## NaAg4GaO4 (C2221)
r²SCAN results
volume: 15.2 Å³ per atom